Computed values

r²SCAN+rVV10 gives monoclinic C₁₂H₁₀B₂N₂O₂ in No. 14 a bulk over shear modulus of 2.48, a longitudinal sound speed of 3.95 km/s, a transverse sound speed of 2.02 km/s, a mean sound speed of 2.27 km/s, a Debye temperature of 319 K and a minimum lattice thermal conductivity of 0.99 W/(m K).
r²SCAN predicts that orthorhombic ScZrGa₄ in No. 44 (remark: metallic, and in good metals electrons carry most of the heat) has a bulk over shear modulus of 1.58, a longitudinal sound speed of 5.42 km/s, a transverse sound speed of 3.17 km/s, a mean sound speed of 3.52 km/s, a Debye temperature of 404 K and a minimum lattice thermal conductivity of 0.97 W/(m K).
r²SCAN predicts that orthorhombic YMgInSn in No. 47 (remark: metallic, and in good metals electrons carry most of the heat) has a bulk over shear modulus of 1.90, a longitudinal sound speed of 4.09 km/s, a transverse sound speed of 2.27 km/s, a mean sound speed of 2.53 km/s, a Debye temperature of 260 K and a minimum lattice thermal conductivity of 0.57 W/(m K).
r²SCAN predicts that tetragonal CdBeO₂ in No. 122 has a bulk over shear modulus of 2.51, a longitudinal sound speed of 6.18 km/s, a transverse sound speed of 3.15 km/s, a mean sound speed of 3.53 km/s, a Debye temperature of 483 K and a minimum lattice thermal conductivity of 1.5 W/(m K).
r²SCAN+rVV10 predicts that tetragonal CaBiSe₂F in No. 129 has a bulk over shear modulus of 2.54, a longitudinal sound speed of 3.81 km/s, a transverse sound speed of 1.93 km/s, a mean sound speed of 2.17 km/s, a Debye temperature of 225 K and a minimum lattice thermal conductivity of 0.52 W/(m K).
r²SCAN predicts that orthorhombic V₂Ru₅P in No. 55 (remark: metallic, and in good metals electrons carry most of the heat) has a bulk over shear modulus of 2.02, a longitudinal sound speed of 6.89 km/s, a transverse sound speed of 3.76 km/s, a mean sound speed of 4.20 km/s, a Debye temperature of 531 K and a minimum lattice thermal conductivity of 1.4 W/(m K).
r²SCAN gives trigonal TaVGaC in No. 164 (remark: metallic, and in good metals electrons carry most of the heat) a bulk over shear modulus of 1.69, a longitudinal sound speed of 5.91 km/s, a transverse sound speed of 3.40 km/s, a mean sound speed of 3.78 km/s, a Debye temperature of 477 K and a minimum lattice thermal conductivity of 1.3 W/(m K).
r²SCAN+U predicts that rhombohedral Bi₂NiTiO₆ in No. 146 has a bulk over shear modulus of 2.27, a longitudinal sound speed of 4.64 km/s, a transverse sound speed of 2.44 km/s, a mean sound speed of 2.73 km/s, a Debye temperature of 351 K and a minimum lattice thermal conductivity of 0.99 W/(m K).